Computed values

compound & symmetry & case & functional & atomic volume [Å³ per atom] \\
\hline
orthorhombic CoSnH₃ & Cmcm & under uniaxial strain of -1.5% in the [001] direction & DFT-LDA & 9.4 \\